formula & space group & system & theory & result \\
\hline
Ba3CaSe4 & P4/mmm & -1.5% uniaxial strain along [110] & PET-OMat-S (machine-learned potential) & energy relative to the unstrained structure 2.073 meV per atom; tension-positive uniaxial stress -1.300 GPa \\
Mg3BN3 & P6_3/mmc & ε_[1-100] = +3%, uniaxial & PET-OMat-S (machine-learned potential) & energy relative to the unstrained structure 3.570 meV per atom; tension-positive uniaxial stress 3.169 GPa \\
SrIn2I4 & C2/m & -2.4% biaxial strain in the (010) plane, other dimensions held & rev-vdW-DF2 & energy relative to the unstrained structure 4.356 meV per atom; average in-plane stress (σxx + σyy)/2 (tensile > 0) -0.729 GPa \\
BeGeN2 & I-42d & +0.8% biaxial strain in the (001) plane & LDA & energy relative to the unstrained structure 1.078 meV per atom; average in-plane stress (σxx + σyy)/2 (tensile > 0) 2.810 GPa \\
vacancy-ordered layered perovskite Cs3Bi2Br9 & - & ε_biax = -3% in the (0001) plane & rev-vdW-DF2 & energy relative to the unstrained structure 6.638 meV per atom; average in-plane stress (σxx + σyy)/2 (tensile > 0) -0.980 GPa \\
Sr3Ti2SnO9 & P-3m1 & ε_[11-20] = -3.6%, uniaxial & r2SCAN+rVV10 & energy relative to the unstrained structure 14.75 meV per atom; tension-positive uniaxial stress -10.75 GPa \\
scheelite-type BaWO4 & - & +2.4% [110]/[001] shear strain & PET-OMat-S (machine-learned potential) & energy relative to the unstrained structure 0.763 meV per atom; shearing stress (τ) 0.564 GPa \\
BiSbGeO5 & Cm & ε_[001] = +2.4%, uniaxial & CHGNet 0.3.0+D3(BJ) (machine-learned potential) & energy relative to the unstrained structure 2.158 meV per atom; tension-positive uniaxial stress 1.954 GPa \\